{"formula": "AgScPbO4", "sg": "I-4, #82", "xc": "DFT-HSE06", "theoretical minimum direct band gap [eV]": 2.374, "reciprocal of the direction-averaged inverse hole effective mass [m0]": 3.249}
{"formula": "CdAg6Al", "sg": "P-6m2", "xc": "DFT-PBEsol", "lowest ω_opt(Γ) (< 0 if imaginary) [1/cm]": 53.83, "phonon-limited basal-plane resistivity at 300 K [uOhm cm]": 6.285, "phonon-limited electrical resistivity ρc at 300 K [uOhm cm]": 4.314, "λep": 0.268, "electron MFP at 300 K [nm]": 20.67}
{"formula": "GaB2P3", "sg": "Imm2, #44", "xc": "DFT-PBEsol", "volume [Å3/atom]": 14.0}
{"formula": "Au3SiF7", "sg": "Cm, #8", "xc": "DFT-r2SCAN", "electron effective mass [m0]": 1.51}
{"formula": "Y3AsBi2", "sg": "P-3m1, #164", "xc": "DFT-HSE06", "density of states within about 0.2 eV of the Fermi energy [states/eV per atom]": 0.117, "shear modulus (VRH average) [GPa]": 40.91, "isotropic Young's modulus in the Voigt–Reuss–Hill (VRH) scheme [GPa]": 101.4, "second-order elastic constant C11 [GPa]": 114.6, "second-order elastic constant C12 [GPa]": 33.57, "second-order elastic constant C13 [GPa]": 45.47}
{"formula": "rhombohedral BaTiO3", "sg": "R3m, #160", "case": "+1.5% strain along [11-20], no Poisson relaxation", "xc": "DFT-HSE06", "theoretical minimum direct band gap [eV]": 4.222, "experiment": "unstrained BaTiO3 (tetragonal, P4mm): smallest direct gap = 3.05 eV (single crystal, 298 K, from k^2 extrapolation, optical absorption edge)"}
{"formula": "CuCNSe", "sg": "R3m", "xc": "GW (G0W0 from HSE06)", "theoretical minimum direct band gap [eV]": 3.550}
{"formula": "Mg2Pd2Al", "sg": "Immm, #71", "case": "uniaxial strain ε = +0.5% along [001]", "xc": "PET-OMAD-S (machine-learned potential)", "volume [Å3/atom]": 17.3}
{"formula": "Ti6CuSn2", "sg": "P-62m, #189", "xc": "MACE-MPA-0 (machine-learned potential)", "shear modulus (VRH average) [GPa]": 39.11, "isotropic Young's modulus in the Voigt–Reuss–Hill (VRH) scheme [GPa]": 105.5, "second-order elastic constant C11 [GPa]": 169.1, "second-order elastic constant C12 [GPa]": 97.70, "second-order elastic constant C13 [GPa]": 100.8, "second-order elastic constant C33 [GPa]": 127.7}
{"formula": "Pb6S3SeTe2", "sg": "C2/m", "case": "+1.8% shear strain between [010] and [100]", "xc": "DD-RSH-CAM", "theoretical minimum direct band gap [eV]": 0.691}
{"formula": "Sn6STe5", "sg": "P-3m1", "case": "at 1 GPa", "xc": "DFT-HSE06", "volume [Å3/atom]": 30.2}
{"formula": "TiCd2", "sg": "P4/nmm, #129", "xc": "DFT (LDA)", "remark": "doubtful", "density of states within about 0.2 eV of the Fermi energy [states/eV per atom]": 0.579}
{"formula": "CaPb2Br2Cl4", "sg": "Cm, #8", "xc": "DFT-r2SCAN", "remark": "doubtful: it includes the strain energy of another functional's geometry", "formation energy [eV atom⁻¹]": -1.74}
{"formula": "ScCd3AlO6", "sg": "R3m, #160", "case": "under 16 GPa", "xc": "DFT-HSE06", "lowest ω_opt(Γ) (< 0 if imaginary) [1/cm]": -36.22}
{"formula": "V3Mo5", "sg": "Im-3m, #229", "xc": "DFT-PBEsol", "remark": "without LO-TO splitting", "highest optical phonon frequency at Γ [1/cm]": 298}
{"formula": "SiC", "sg": "P3m1, #156", "xc": "GFN1-xTB (tight binding)", "theoretical minimum direct band gap [eV]": 2.930, "experiment": "SiC (3C, F-43m): smallest direct gap = 6.0 eV (298 K)"}
{"formula": "InP", "sg": "P63/mmc, #194", "case": "under 2 GPa", "xc": "PET-OMat-S (machine-learned potential)", "lowest ω_opt(Γ) (< 0 if imaginary) [1/cm]": 65.66}
{"formula": "MgVI3Br", "sg": "C2/m, #12", "xc": "PET-OMat-S+D3(BJ) (machine-learned potential)", "volume [Å3/atom]": 30.7}
{"formula": "LaPd2Sn", "sg": "R-3m, #166", "xc": "PET-OMat-S (machine-learned potential)", "volume [Å3/atom]": 22.8}
{"formula": "YNiHgGe2", "sg": "I-4m2, #119", "xc": "DFT-PBEsol", "formation energy [eV atom⁻¹]": -0.38}
{"formula": "AgRu2", "sg": "I4/mcm, #140", "xc": "HISS", "density of states within about 0.2 eV of the Fermi energy [states/eV per atom]": 0.536}
{"formula": "W2Cr3Fe", "sg": "Amm2, #38", "case": "keeping the W2Cr3Mo lattice", "xc": "MS1", "magnetic moment per atom [μB per atom]": 0.39}
{"formula": "Ti2NbAlC2", "sg": "P3m1, #156", "xc": "DFT (LDA)", "density of states within about 0.4 eV of the Fermi energy [states/eV per atom]": 0.338}
{"formula": "AlNb2W3", "sg": "P4/mmm, #123", "xc": "DFT-HSE06", "remark": "without LO-TO splitting", "highest optical phonon frequency at Γ [1/cm]": 346}